Simulation summary

| formula | symmetry | case | theory | remark | result |
|---|---|---|---|---|---|
| BaPtF | #166 | - | r2SCAN meta-GGA | - | mean on site force constant (Ba) 80 N/m; mean on site force constant (Pt) 199 N/m; mean on site force constant (F) 45 N/m |
| SrBiO2F | #11 | temperature: 300 K | r2SCAN meta-GGA | - | median speed (heat carriers along the best direction) 1.8 km/s; median lifetime (heat carriers along the best direction) 6.2 ps |
| Sm2Ti2O5S2 | #139 | - | r2SCAN meta-GGA | - | formation energy -3.2 eV/atom |
| Ag2MgSnS4 | #82 | holes | r2SCAN + spin-orbit coupling | The undoped crystal's own electrons and holes change the coefficient by 10 μV/K or more up to 10¹⁸ per cm³ at 900 K, and the second set's often at heavier doping and lower temperature too. Those values hang on the gap, and on giving electrons and holes the same relaxation time. r2SCAN usually makes a gap too narrow. HSE06 gives these bands a gap of 1.94 eV | Seebeck coefficient at 300 K (doping 1e+18 per cm³) 556 μV/K; Seebeck coefficient at 300 K (doping 1e+19 per cm³) 362 μV/K; Seebeck coefficient at 300 K (doping 1e+20 per cm³) 197 μV/K; Seebeck coefficient at 300 K (doping 1e+21 per cm³) 85 μV/K |
| Mg6HfS8 | #225 | temperature: 600 K | r2SCAN meta-GGA | - | cubic forces at classical thermal displacements percent of harmonic 25; four phonon percent of heat carrying phonons scattering 16; tunnelling percent of conductivity 32 |
| Ag2GeTe2Se | Cmc21 | electrons | HSE06 + spin-orbit coupling | - | Seebeck coefficient at 900 K (doping 1e+18 per cm³) -242 μV/K; Seebeck coefficient at 900 K (doping 1e+19 per cm³) -246 μV/K; Seebeck coefficient at 900 K (doping 1e+20 per cm³) -156 μV/K; Seebeck coefficient at 900 K (doping 1e+21 per cm³) -83 μV/K |
| RbNaTiO3 | #15 | - | r2SCAN meta-GGA | - | highest polar longitudinal frequency 863 cm-1 |
| Ba4NiO6 | #167 | temperature: 300 K | r2SCAN+U | - | frequency below which heat is carried in 100 nm grains (50%) 60 cm-1; frequency below which heat is carried in 100 nm grains (90%) 219 cm-1 |